Computed values

compound & space group & system & functional & remark & result \\
\hline
gaseous Ti(iPr)(OMe)3 & - & name: isopropyltrimethoxotitanium & ωB97M-V//ωB97X-D3(BJ) & - & energy change of the cation on relaxation from the neutral geometry -0.84 eV \\
free pair of neutral fluorine and aluminum atoms & - & lowest electronic state found, positive if the Al end is positive & scalar-relativistic r2SCAN & - & dipole moment with the atoms 0.8 Å apart 0.42 D; dipole moment with the atoms 0.9 Å apart -0.88 D; dipole moment with the atoms 1 Å apart -0.95 D; dipole moment with the atoms 1.1 Å apart -0.81 D; dipole moment with the atoms 1.2 Å apart -0.58 D; dipole moment with the atoms 1.3 Å apart -0.27 D \\
low-density a-InGaZnO₄ model with ρ = 4.75 g·cm⁻³ & - & H atom (neighbours Ga at 1.65 Å (which has 3 O), In at 1.97 Å (4 O); nearest O at 2.59 and 2.74 Å) at an O vacancy holding one H (charge +1; as H on metal; the missing O was bonded to 2 In and 1 Ga; nearest metals Ga at 1.7 Å, In at 2.0 Å, In at 2.4 Å, Ga at 3.3 Å and Zn at 3.8 Å) & DFT (r2SCAN) & such values missed their lab check, which had only other elements; a learned potential made the glass & electric quadrupole coupling constant C_Q of the ²H nucleus 0.082 MHz; asymmetry ηQ of the quadrupole coupling tensor 0.03 \\
clean W(110) & - & reaction Zr(NMe2)4 → C8H23N4Zr* + H* (by C-H scission; Zr(NMe2)4 = tetrakis(dimethylamido)zirconium) at a full inhibitor layer of aniline (bound by aniline → C6H6N* + ½ H2; 2.0 per nm²), 1.48 nm² cell, gas at 10 Pa & transition-state theory on optB88-vdW//r2SCAN+rVV10 & not checked against measurements; with estimated vibrations & log10(k_−1/s⁻¹) for the reverse step at 250 °C 5.0; base-10 logarithm of the reactive sticking coefficient, 250 °C -5.5 \\
rock-salt magnesium oxide & - & (V_O + Li_Mg) complex, in its lowest form at each charge & hybrid DFT (HSE06) & not checked against measurements & ΔE_form at ε_vol = -1.5% (hydrostatic), q = +1, EF at VBM 38 meV; ΔE_form at ε_vol = +1.5% (hydrostatic), q = +1, EF at VBM -44 meV; ΔEf at -2% biaxial strain in the (001) plane, lowest-energy defect orientation, q = +1, EF = E_VBM 72 meV; ΔEf at +2% biaxial strain in the (001) plane, lowest-energy defect orientation, q = +1, EF = E_VBM -118 meV; ΔE_form (-1% strain, uniaxial stress ∥ [110], q = +1, EF at VBM, most stable orientation) 41 meV; ΔE_form (+1% strain, uniaxial stress ∥ [110], q = +1, EF at VBM, most stable orientation) 12 meV \\
one N atom replacing one O atom in amorphous In-Ga-Zn oxide (In:Ga:Zn atomic ratio 4:1:1) & - & at an O site originally bonded to Ga at 1.85 Å, Ga at 1.87 Å, In at 2.13 Å, Fermi level at the conduction band minimum, against ½N2 and ½O2 & HISS & a learned potential made the glass; not checked against measurements, and a related check on crystals missed; one site in one model & charged-state formation energy (q = +1) 6.28 eV; charged-state formation energy (q = -1) 4.20 eV \\
Si–H bond oxidation by peracetic acid (PAA) in water for the SiH(GeH₃)F-H cluster model of SiGe & - & 3 further explicit waters, etchant at 1 mol/L, multistep oxidation & ωB97M-V/C-PCM//B3LYP-D4 & this method missed its lab check; the change with temperature is unreliable & base-10 logarithm of the per-bond Eyring rate in s⁻¹ at 80 °C and an etchant concentration of 1 mol L⁻¹ -2.9 \\
diamond cubic Si & Fd-3m & Au on Si's site, charge +1, spin 1, about Cs symmetry, nucleus: Si with 4 Si at 2.34 to 2.37 Å, 3.92 Å from the atom with the most spin & hybrid DFT (HSE06) & the ground state is unsure; the isotropic part lacks core polarization & ²⁹Si isotropic hyperfine coupling constant -5.54 MHz; ²⁹Si anisotropic HFCC A_aniso (A∥ = A_iso + 2A_aniso) -1.99 MHz \\
dissociation of cyclo[CH₂CH₂CHCHCH]* into CpH* and H* on the Mo(321) surface & - & - & harmonic transition-state theory on optB88-vdW//rev-vdW-DF2 & the same calculation in rev-vdW-DF2 missed its lab check on barriers & log10 of the forward rate constant in s⁻¹ at 200 °C 9.5; log10 of the forward rate constant in s⁻¹ at 300 °C 10.1; log10 of the forward rate constant in s⁻¹ at 400 °C 10.4; log10(k_rev/s⁻¹) at 300 °C, per site at unit coverages 5.6 \\
La,Y-codoped polar orthorhombic (Pca2_1) ZrO₂ with La on 6.25% and Y on 6.25% of the cation sites and compensating vacancies on 3.12% of the O sites & - & stress-free, one quasi-random Zr28La2Y2O62 cell & DFT-PBEsol & not checked against measurements; the polar phase is strongly distorted & bulk modulus (Voigt–Reuss–Hill average) 190 GPa; shear modulus G (VRH) 68 GPa \\
gaseous Mo(NtBu)Br⁻ & - & triplet, anion of: bromo(tert-butylimido)molybdenum & ωB97X-D3(BJ) & - & Hirshfeld charge of the molybdenum atom -0.06 e; Hirshfeld charge on the NtBu ligand -0.48 e; Hirshfeld charge of the bromine atom -0.46 e; Mo Hirshfeld spin population 2.13; net spin on the NC(CH₃)₃ ligand by Hirshfeld partitioning -0.14; Br Hirshfeld spin population 0.01 \\
reactant complex of the gas-phase insertion Pt(MeCp)(CH3)3 + SiH2 → Pt(SiH2CH3)(MeCp)(CH3)2 & - & singlet & PBE0-D3(BJ)//ωB97X-D3(BJ) & not checked against measurements & ΔH_298 with respect to the isolated reactants -39.7 kJ mol⁻¹ \\
β-Si₃N₄(0001) surface with 6.0 NH₂ and 6.0 NH groups per nm² & - & intact adsorbed SiH2I2, coverage 0.67 per nm² & r2SCAN on r2SCAN+rVV10 geometries & - & vacuum-level shift upon adsorption (vs. the adsorbate-free surface) 1.62 eV \\
NaAg₂ & Fd-3m & r2SCAN structure & LAK + Boltzmann transport with a constant relaxation time & the same calculation in r2SCAN missed its lab check on Hall coefficients for a constant mean free path & ordinary RH at 295 K (low-field limit, negative if electron-like) -1.05 ×10⁻¹⁰ m³/C \\
sp²-bonded amorphous BN & - & one Kr atom, at one cell's bottleneck, in a ring of 9 B and 9 N atoms, centred 2.07 Å from the nearest atom of the undisturbed glass, closest contact Kr to N 2.60 Å & r2SCAN+rVV10 & the glass is a bond-switching model; bonds of the glass change & site-to-site jump distance across the barrier 5.9 Å; maximum displacement of any glass atom between the initial and final states of the hop 0.4 Å; diffusion barrier of that individual hop from its less stable site, with coarser settings 1.20 eV; Em of that single hop from its lower-energy site (coarser settings) 1.81 eV \\
bare ZrN(100) & - & surface Zr atom (bonded to 5 N; 0.1 Å below the surface's top heavy atom; one of 13 alike) & RPBE ΔSCF on r2SCAN+rVV10 geometries & its lab check passed, but had no case like this & Zr 3d5/2 core-level shift with respect to the substrate line 0.13 eV \\
bare Cu(111) & - & reaction Hf(NMe2)4 → Hf(NMe2)3* + NMe2* (Hf(NMe2)4 = tetrakis(dimethylamido)hafnium) at a full inhibitor layer of trichloro(propyl)silane (bound by Si(nPr)Cl3 → SiC3H7Cl2* + Cl*; 2.0 per nm²), 1.48 nm² cell & rev-vdW-DF2//r2SCAN+rVV10 & not checked against measurements; the inhibitors move aside, over an unknown barrier & apparent barrier (transition state vs. separated reactants) 0.24 eV; ΔE‡ (from the adsorbed state) 0.88 eV; ΔEr for forming the adsorbed products from the non-interacting reactants -0.36 eV \\
the reaction Rh(acac)(CO)2* → Rh(acac)(CO)* + CO* on Rh(211) & - & acac: acetylacetonate & harmonic transition-state theory on r2SCAN+rVV10//rev-vdW-DF2 & the same calculation in rev-vdW-DF2 missed its lab check on barriers; the slab's lower magnetic state isn't used & log10 of the forward rate constant in s⁻¹ at 200 °C 11.8; log10 of the forward rate constant in s⁻¹ at 300 °C 12.0; log10 of the forward rate constant in s⁻¹ at 400 °C 12.2; log10(k_rev/s⁻¹) at 300 °C, per site at unit coverages 9.1; log10 γ at 300 °C, γ = reaction probability per gas-surface collision 0.0 \\
ordered Hf₀.₅Zr₀.₅O₂ & Pc & V_Hf defect, polar orthorhombic phase, Hf and Zr in alternate (001) planes, charge -3, spin 1/2, about C1 symmetry, nucleus: Zr with 7 O at 2.00 to 2.31 Å, 2.14 Å from the atom with the most spin & PBEsol on HSE06 geometries & this charge is never the stable one; the isotropic part is numerically unsure by about 3 MHz; the isotropic part lacks core polarization & ⁹¹Zr Fermi contact term A_iso 10.6 MHz \\
dissociative electron ionisation of isolated SiF₂(OH) (products: SiF₂, OH⁺, 2 e⁻) & - & - & B2GP-PLYP-D3(BJ)//ωB97X-D3(BJ) & not checked against measurements & thermochemical threshold at 0 K 16.36 eV \\
gas-phase reaction MoCl5 + Si(CH3)(OSiH3)3 → Mo(CH3)Cl4 + SiCl(OSiH3)3 & - & second reactant: a molecular model of a methyl; surface modeled: a low-k organosilicate & transition-state theory with Eckart tunneling on PW6B95-D3(BJ)//ωB97X-D3(BJ) & not checked against measurements & log10 of the bimolecular rate constant in cm³/(molecule·s) at 100 °C (high-pressure limit) -36.5; log10 of the bimolecular rate constant in cm³/(molecule·s) at 200 °C (high-pressure limit) -32.4; log10 of the bimolecular rate constant in cm³/(molecule·s) at 300 °C (high-pressure limit) -29.7; log10 of the bimolecular rate constant in cm³/(molecule·s) at 400 °C (high-pressure limit) -27.7 \\
loss of one H atom from adsorbed Ti(C₂H₅)(CH₃)Cl₂ to the surface, forming Ti(C₂H₄)(CH₃)Cl₂* and H*, on Al-terminated Al₃Ti(110) & - & - & rev-vdW-DF2 & this method puts whole depositions too far uphill & reaction energy with each species adsorbed separately 0.35 eV \\
AuAl₂ (purple plague) & Fm-3m & Auᵢ defect, in an open site, not as a dumbbell, lowest such form found & RPBE + dilute-defect thermodynamics & not checked against measurements & effective formation energy at 300 °C in the stoichiometric crystal 1.30 eV; Arrhenius formation energy at 300 °C in Al-rich material (0.2 at.% excess Al) 2.08 eV; Arrhenius formation energy at 300 °C in Au-rich material (0.2 at.% excess Au) 0.53 eV \\
RuAl (110) surface, bare before adsorption, with 8.0 × 10¹⁴ F atoms/cm² adsorbed & - & removal of one surface atom as RuF5(g), 1.00 nm² cell & RPBE//r2SCAN+rVV10 & not checked against measurements; a rebuilt layer, which a real surface needn't reach; an upper bound; its electronic state is in doubt; r2SCAN+rVV10's magnetism here may be an artefact & lowest-energy removal cost among the sites examined, any ligands taken off the surface 12.41 eV \\
single Fe atom on suspended single-layer InSe with one V_Se in the top face & - & - & r2SCAN+rVV10 & this method missed its lab check & binding energy at the global-minimum site with respect to the free atom, positive if bound 3.92 eV; energy at the top of the pass-through barrier, relative to the atom far from the sheet -1.90 eV; lowest-energy-site energy with respect to bulk iron 0.97 eV; formation energy of the pass-through transition state, referenced to bulk Fe 2.99 eV; relative energy of the deepest site (zero: adatom on pristine sheet) -2.21 eV; energy at the top of the pass-through path measured from the adatom state on the pristine monolayer -0.19 eV \\
a-In₂O₃ & - & In atom (bonded to 5 O; 3.33 Å from the defect) at an O vacancy holding two H (charge 0; as two H on metals; the missing O was bonded to 4 In; nearest metals In at 2.1 Å, In at 2.4 Å, In at 2.7 Å, In at 2.8 Å and In at 3.5 Å) & LAK on r2SCAN geometries & such values missed their lab check, which had only other elements; a learned potential made the glass; includes a lasting rearrangement of the glass & quadrupole coupling constant C_Q of ¹¹⁵In -276 MHz \\
Si₀.₅Ge₀.₅(100)-2×1 surface with one hydrogen atom bonded to each end of every dimer & - & reaction aniline → NHPh* + H* (by N-H scission, opening one of the surface's Si-Ge bonds), 1.22 nm² cell & r2SCAN+rVV10 & not checked against measurements; one random arrangement of the alloy & ΔEr for forming the adsorbed products from the non-interacting reactants -0.50 eV \\
gaseous AlH3(OH2) & - & name: aquatrihydridoaluminium & binary-encounter-Bethe (BEB) theory on Hartree-Fock orbitals with an ωB97M-V threshold & not checked against measurements & peak electron-impact total ionization cross section (TICS) 6.81 Å²; electron impact energy at maximum σ_ion 62 eV \\
amorphous oxide with a metal composition of In:Ga:Zn = 2:1:3 & - & O atom (bonded to 2 In and 2 Zn; 2.38 Å from the defect) at an O vacancy (charge 0; the missing O was bonded to 2 In and 2 Zn; nearest metals Zn at 1.6 Å, In at 1.7 Å, In at 2.4 Å, Zn at 2.4 Å and Zn at 3.7 Å) & DFT (r2SCAN) & not checked against measurements; a learned potential made the glass; with the core hole its sign may differ & O 1s binding energy shift without final-state effects, relative to the O average in the defect-free film 0.21 eV; defect-induced initial-state shift in the O 1s binding energy of the same atom 0.26 eV \\
SiCl_ads + H_ads -> HCl_ads + Si_ads on Mo₃Si(110) (Si-terminated) & - & - & harmonic transition-state theory on RPBE//rev-vdW-DF2 & only an estimate, as no saddle converged & base-10 logarithm of the per-site forward rate constant in s⁻¹ at 200 °C and unit coverages 0.9; base-10 logarithm of the per-site forward rate constant in s⁻¹ at 300 °C and unit coverages 3.2; base-10 logarithm of the per-site forward rate constant in s⁻¹ at 400 °C and unit coverages 4.8; log10(k_rev/s⁻¹) at 300 °C, per site at unit coverages 9.3 \\
a Si dangling bond (backed by two O and one Ge) with added H near the interface of SiO2 on Ge(001) & - & 1.1 Å into the amorphous SiO2 from interface 2 & DFT (r2SCAN) & one site in one model; a lower structure may be missing; the same calculation in HSE06 missed its lab check & binding energy Eb with respect to a free H atom (EF at the Ge VBM, Eb > 0 if bound) 2.77 eV; binding energy referenced to a single H atom in vacuum (Fermi level midway between the Ge VBM and CBM, positive for exothermic binding) 2.90 eV; Eb vs. free H atom (EF = EC of Ge, positive if bound) 3.04 eV \\
one Zn atom on free-standing monolayer 1H-TaS2 with one S vacancy in the upper face & - & where it lands from above & rev-vdW-DF2 & - & atoms-in-molecules (AIM) charge on Zn 0.21 e; Hirshfeld magnetic moment of Zn 0.00 Bohr magnetons; M_tot 0 Bohr magnetons; nearest-neighbour Zn–Ta distance 2.86 Å \\